Computed values

compound & symmetry & case & functional & remark & result \\
\hline
Ni2Si & Pnma & - & DFT-PBE & - & D(E) averaged from about 0.4 eV below to about 0.4 eV above EF 0.419 states/eV per atom \\
NbWS3Te & Pmm2 & +2.4% uniaxial strain along [001] & PBE+D3(BJ) & doubtful & D(E) averaged from about 0.4 eV below to about 0.4 eV above EF 0.442 states/eV per atom \\
LaMn2Li3 & P6/mmm & - & PW91 & - & D(E) averaged from about 0.4 eV below to about 0.4 eV above EF 0.751 states/eV per atom; max. atomic spin moment ms 3.530 μ_B \\
orthorhombic CoNi3Si8 & Pmmm & at 15 gigapascals & DFT (r2SCAN) & doubtful & D(E) averaged from about 0.4 eV below to about 0.4 eV above EF 0.115 states/eV per atom \\
orthorhombic LiNb2O5 & Pmmn & - & r2SCAN+rVV10 & - & D(E) averaged from about 0.4 eV below to about 0.4 eV above EF 0.105 states/eV per atom \\
monoclinic Fe6Co2PtNi3 & Pm & -1.2% isotropic strain within the (001) plane & DFT-PBE & - & D(E) averaged from about 0.4 eV below to about 0.4 eV above EF 0.948 states/eV per atom; degree of spin polarisation around EF -46.71 %; max. atomic spin moment ms 2.710 μ_B; E_strain 2.178 meV atom⁻¹; direction-averaged in-plane stress σip (positive for tension) -2.439 GPa \\
trigonal WVS2Se2 & P3m1 & - & DFT (r2SCAN) & - & D(E) averaged from about 0.4 eV below to about 0.4 eV above EF 0.203 states/eV per atom; degree of spin polarisation around EF -31.54 %; max. atomic spin moment ms 0.986 μ_B \\
trigonal Lu2ScMg9 & P-3m1 & in the Lu2ScTl9 lattice & DFT-PBE & - & D(E) averaged from about 0.4 eV below to about 0.4 eV above EF 0.843 states/eV per atom \\
orthorhombic Ru5Rh & Pmm2 & - & DFT-PBEsol & - & D(E) averaged from about 0.4 eV below to about 0.4 eV above EF 0.913 states/eV per atom \\
monoclinic HfV2TiSi8 & Cm & +0.5% isotropic strain within the (001) plane & DFT (LDA) & - & D(E) averaged from about 0.4 eV below to about 0.4 eV above EF 0.481 states/eV per atom \\
tetragonal Mo3P & I-42m & +0.5% isotropic strain within the (001) plane & DFT-PBE & - & D(E) averaged from about 0.4 eV below to about 0.4 eV above EF 0.720 states/eV per atom; E_strain 0.872 meV atom⁻¹; direction-averaged in-plane stress σip (positive for tension) 2.062 GPa \\
LuLaIr6B4 & P6/mmm & -3% uniaxial strain along [0001] & DFT-PBE & - & D(E) averaged from about 0.4 eV below to about 0.4 eV above EF 0.396 states/eV per atom; σ (uniaxial, tension positive) -4.325 GPa \\